In2AlGaS6 in P1 by GGA-PBEsol => ΔH_mix relative to InGaS3 (Cc) and InAlS3 (Cc) 0.445 meV per atom